DFT results

We ran PBEsol on Co2GaSn (P4/mmm, No. 123) (remark: doubtful: the average over energy may be far from the value at the Fermi level itself, and can even change the other way) and found that its density of states within about 0.2 eV of the Fermi level is 0.467 states/eV per atom and its spin polarisation near the Fermi level is 13.23 %.

We ran PBEsol on A15 Ta3Sn and found that its density of states within about 0.2 eV of the Fermi level is 1.165 states/eV per atom.

When NbCoAl2 (P4/mmm, No. 123) is calculated with PBEsol, the density of states within about 0.2 eV of the Fermi level is 0.779 states/eV per atom, the mean Fermi velocity is 3.465 10⁵ m/s, the spin polarisation near the Fermi level is -18.59 % and the largest spin moment on one atom is 0.417 μB.

We ran PBEsol on NiAuCu2In2 (P-6m2, No. 187) and found that its density of states within about 0.2 eV of the Fermi level is 0.330 states/eV per atom.

When WVSeTe3 (P3m1, No. 156) is calculated with vdW-DF-cx, the density of states within about 0.2 eV of the Fermi level is 0.292 states/eV per atom, the spin polarisation near the Fermi level is -46.29 % and the largest spin moment on one atom is 0.971 μB.

When Hf2Ti2VN5 (C2/m, No. 12) ((001) biaxial strain, ε = +2%) is calculated with PBE, the density of states within about 0.2 eV of the Fermi level is 0.392 states/eV per atom.

When Ba2RuNbO6 (P4/mmm, No. 123) is calculated with LDA, the density of states within about 0.2 eV of the Fermi level is 0.418 states/eV per atom, the spin polarisation near the Fermi level is -4.61 % and the largest spin moment on one atom is 0.361 μB.

When 1T-vanadium diselenide (constrained to the PtSe2 lattice) is calculated with PBE+D3(BJ), the density of states within about 0.2 eV of the Fermi level is 1.156 states/eV per atom, the mean Fermi velocity is 2.124 10⁵ m/s, the spin polarisation near the Fermi level is 77.35 %, the largest spin moment on one atom is 1.418 μB, the Drude plasma energy (mean over directions) is 3.401 eV and the Drude plasma energy (in the basal plane) is 3.746 eV.